Simulation summary

Q: What does DD-PBE0 on HSE06 geometries give for an Au_Ti center in antiferrodistortive strontium titanate (charge -2, spin 1/2, about C1 symmetry, nucleus: Ti with 6 O at 1.84 to 2.07 Å, 3.87 Å from the atom with the most spin) (remark: hardly checked against measurements for such a metal; this charge is never the stable one; some of the distortion may be the host's own)?
A: The isotropic hyperfine parameter a for ⁴⁷Ti is -5.87 MHz and the dipolar hyperfine constant T for ⁴⁷Ti (A∥ = a_iso + 2T) is -1.28 MHz.

Task: estimate the hybrid DFT (HSE06) result for a Co_Ti center in anatase titanium dioxide (space group #141) (charge +1, spin 1, about Cs symmetry, nucleus: Ti with 6 O at 1.94 to 2.00 Å, 3.01 Å from the atom with the most spin) (remark: hardly checked against measurements for such a metal; a lower, rearranged state exists).
Answer: isotropic hyperfine parameter a for ⁴⁷Ti -1.43 MHz and dipolar hyperfine constant T for ⁴⁷Ti (A∥ = a_iso + 2T) -0.19 MHz

Task: estimate the r2SCAN on HSE06 geometries result for Ti_Hf–Zr_Hf in ferroelectric orthorhombic hafnium oxide (charge -1, spin 1/2, about C1 symmetry, nucleus: Ti with 7 O at 2.03 to 2.39 Å, part of the defect and with the most spin) (remark: transition-metal guests' couplings missed their lab check; much of the isotropic part may be the PAW potential's error; the electron may be partly the host's own; the orbital term is left out, and may be large; in a test radical the isotropic part was over 25% off the all-electron value).
Answer: isotropic hyperfine parameter a for ⁴⁷Ti 24.3 MHz

Task: estimate the PBEsol on HSE06 geometries result for Ti on Hf's site next to a vacancy of O in HfSiO4 (space group I41/amd) (charge +1, spin 1/2, about Cs symmetry, nucleus: Ti with 7 O at 2.02 to 2.50 Å, part of the defect and with the most spin) (remark: transition-metal guests' couplings missed their lab check; much of the isotropic part may be the PAW potential's error; the orbital term is left out, and may be large).
Answer: isotropic hyperfine parameter a for ⁴⁷Ti 34.8 MHz